Computed values

Compound  System  Functional  Remark  Result
Si–N bond cleavage by HF together with H3O⁺ in the silicon nitride cluster model Si(NHSiH3)2(NH2)-NH2 in aqueous solution  1 M pre-complexed etchant, +3 explicit H2O, associative route  r2SCAN-D4/SMD//B3LYP-D4  this method missed its lab check; rough, as its top isn't a saddle; ωB97M-V's Si-N barriers are far below those from measured etch rates  Gibbs free energy barrier at 25 °C (largest rise from the reactants or any preceding minimum) 42.7 kJ mol⁻¹; base-10 logarithm of the per-bond Eyring rate in s⁻¹ at 25 °C and a pre-associated etchant concentration of 1 mol L⁻¹ 5.3
aqueous cleavage of the Si-O bond of Si(OH)3-OC2H5 (a cluster model of deposited SiO2) by HF2⁻  3 extra explicit H2O, [etchant] = 1 M, associative pathway  LC-ωPBE-D3(BJ)/SMD//B3LYP-D4  this method missed its lab check  Gibbs free energy barrier at 25 °C (largest rise from the reactants or any preceding minimum) 54.0 kJ mol⁻¹; log10 of the Eyring rate constant per bond (s⁻¹) at 25 °C and 1 M etchant 3.3